Calculated properties

Formula & Method & Remark & Result \\
\hline
PdCoO2(01-12)/BaGeO3(001) interface & r²SCAN+rVV10 & this method failed a lab check: work of separation & ideal work of separation (W_sep) 0.84 J m⁻² \\
thortveitite-type Y2Si2O7(110) with a Sb(0001) overlayer & r²SCAN+rVV10 & this method failed a lab check: a work of adhesion's change between two substrates & separation work 0.32 J m⁻²; W_ad (capped at 2γ_metal) 0.32 J m⁻²; contact angle θ 87 ° \\